Simulation summary

1. cubic Y2O3 (Ia-3, #206), hafnium substitutional on yttrium adjacent to a hydrogen interstitial defect, -1 charge state, spin-1/2, at the Y site with 6 O neighbors at an average distance of 2.28 Å, near-C1 symmetry: PBEsol on HSE06 geometries sum of H atomic spin populations 0.00 electrons, sum of Hf atomic spin populations 0.01 electrons, sum of O atomic spin populations 0.40 electrons, sum of Y atomic spin populations 0.60 electrons